Calculated properties

[r2SCAN meta-GGA] Ni3MnO7 (space group #2): formation enthalpy = -1.21 eV/atom
[r2SCAN meta-GGA] Li2Ca6Sc4O11 (space group R3m): volume = 13.0 Å³ per atom
[Boltzmann equation in PET-MAD, on a structure that the potential relaxed and DFT didn't, with K's mass set to 85.5] orthorhombic KAlO2, temperature: 300, mass of: K, mass: 85.5: κC/(κP + κC) at T = 300 K (MLIP-based phonon BTE, mass substitution on one element) = 50.15 %, Γ_4ph/Γ_total of heat-carrying modes (300 K, MLIP-based BTE, modified mass for one element) = 15.5 %, phonon mean free path at 50% cumulative lattice thermal conductivity at 300 K (BTE, machine-learning potential, one element's mass changed) = 1.5 nm, lattice thermal conductivity along the a axis at 300 K from the Boltzmann transport equation using a machine learning interatomic potential, with the mass of one element altered = 1.62 W/m·K, b-axis lattice thermal conductivity κ_lat at 300 K with mass substitution on one element (machine-learned interatomic potential, phonon BTE) = 1.62 W/m·K, lattice thermal conductivity along the c axis at 300 K (BTE, machine-learning potential) with the atomic mass of one element changed = 1.89 W/m·K
[r2SCAN meta-GGA] CaYCu2O4 (space group #139): polarization-dependent reflectance difference (633 nm) = 14 points, imaginary part of the interband dielectric function averaged over 800–2500 nm = 0.0, spectrally averaged (700–1350 nm) volume-normalised absorption of a small nanosphere in water = 28.6 μm² per μm³, spectrally averaged (400–700 nm) volume-normalised absorption of a small nanosphere in water = 10.2 μm² per μm³
[r2SCAN meta-GGA] Sc11TiO16 (space group #139): formation enthalpy = -3.43 eV/atom
[r2SCAN+rVV10] MgGa2As2Te2S2 (space group P-3m1): formation enthalpy = -0.63 eV/atom
[r2SCAN meta-GGA] Ba2InPaS6 (space group P21/c): static dielectric constant = 19.2
[r2SCAN meta-GGA] Bi2Te (space group #164): compression modulus = 51 GPa